Simulation summary

According to r²SCAN ΔSCF on r²SCAN+rVV10 geometries, a surface Y atom (bonded to 6 O, and to Cl of the adsorbate; 1.6 Å below the adsorbate-free surface's top heavy atom) beside the adsorbed product of the step O-H* + HfCl4 → O-HfCl3* + HCl on surface-hydroxylated bixbyite-structured Y2O3(111) bearing 3.1 bridge-bonded OH per nm² (at a coverage of 0.52/nm²) (remark: its lab check passed, but had no case like this; its calibration, in a metal, may not carry over; the product may have lower forms; less sure for a transition metal in a compound) has a BE(Y 3d5/2) relative to E_vac of the surface prior to adsorption (single-line experimental calibration) of 160.16 eV.